InGaAsBi (space group P3m1), on the lattice of InGaPBi; PBEsol (remark: without LO-TO splitting); top optical phonon 249 cm-1
ZnIn₂ intermetallic (space group I4/mcm); PBEsol (remark: without LO-TO splitting); top optical phonon 160 cm-1
Fr4ClBr3 (space group Pm-3m); PBEsol (remark: without LO-TO splitting); top optical phonon 74 cm-1
Ir5Al4Ge (space group P4/mmm), -1% uniaxial strain along [110]; MACE-MPA-0 (machine-learned potential) (remark: without LO-TO splitting); top optical phonon 396 cm-1